1. LaZrCo2Pb2 [P-3m1]: HSE06 density of states N(E) averaged over approximately EF ± 0.2 eV 0.533 states/eV per atom
2. T′-lanthanum cuprate [I4/mmm], biaxial ε∥ = -2%, (001) plane: HSE06 density of states N(E) averaged over approximately EF ± 0.2 eV 0.080 states/eV per atom
3. rhombohedral antimony, +1.12% [1-100]/[0001] shear strain: r²SCAN+D3(BJ) density of states N(E) averaged over approximately EF ± 0.2 eV 0.053 states/eV per atom
4. Ga2NAs [P3m1], -0.5% biaxial strain in the (0001) plane: PBEsol density of states N(E) averaged over approximately EF ± 0.2 eV 0.140 states/eV per atom, directionally averaged bare plasma frequency 2.711 eV, free-carrier plasma energy in the ab plane 3.000 eV, ħω_p,c 2.014 eV, direction-averaged ρλ 40.11 10⁻¹⁶ Ω m², ab-plane ρ × λ 32.54 10⁻¹⁶ Ω m²